Calculated properties

According to r²SCAN+rVV10, the reaction O-SiMe3* + AlMe2(OiPr) → O-AlMe(OiPr)* + SiMe4 (inhibitor's displacement; following O-H* + SiMe3(NMe2) → O-SiMe3* + HNMe2; the grafted Si is bonded to one O of the surface) on low-cristobalite SiO₂(101) with 4.9 single silanol groups per square nanometre (1.63 nm² surface cell) (remark: not checked against measurements; a higher saddle may lie on the way) has an activation barrier (from the adsorbed state) of 1.94 eV, a transition-state energy (relative to the separated reactants) of 0.32 eV and a reverse barrier (from the adsorbed products) of 2.09 eV.
At the ωB97M-V//r²SCAN+rVV10 with a CCSD(T) cluster correction level, the reaction GaCl3(g) + H* → GaCl2* + HCl(g) (exchange with a surface group; the two bonds swap partners) at a surface Si atom on H-covered Si(001)-2×1 (2.36 nm² surface cell) (remark: not checked against measurements) shows an activation barrier (from the adsorbed state) of 1.47 eV, a transition-state energy (relative to the separated reactants) of 0.82 eV, a reverse barrier (from the adsorbed products) of 0.98 eV and an overall barrier (largest rise from any state to a later one, desorption included) of 1.47 eV.